Simulation summary

With r2SCAN, we obtain for Co4Pd in R-3m an elastic constant C13 of 113.0 GPa, an elastic constant C33 of 368.9 GPa, an elastic constant C44 of 76.40 GPa, a maximum spin magnetic moment on a single atom of 2.006 Bohr magnetons, a Poisson's ratio (Hill) of 0.300 and a v_L (polycrystal) of 5.795 km s⁻¹.

Calculations on a substitutional Zr impurity at the La site in LaPbO2Cl in P2_1/m (on 1 of 6 sublattice sites) with r2SCAN yield an a-axis length of 6.767 Å, a b of 4.058 Å, a c-axis lattice parameter of 8.502 Å, an avg. dopant–NN distance (4 neighbors) of 2.064 Å and an atomic volume change ΔΩ/Ω_0 of -2.068 %.

Calculations on a substitutional In impurity at the Zn site in Zn2MnPN4 in Fmm2 (on 1 of 8 sublattice sites) with r2SCAN yield an a-axis length of 6.390 Å, a b of 6.391 Å, a c-axis lattice parameter of 8.596 Å, an avg. dopant–NN distance (4 neighbors) of 2.112 Å and an atomic volume change ΔΩ/Ω_0 of 2.756 %.

With SG4, we obtain for a substitutional Ge impurity at the Ga site (next to 4 Sb) in Ga2AsSb in P3m1 (on 1 of 16 sublattice sites) (remark: doubtful) a ΔE_sub of 0.78 eV.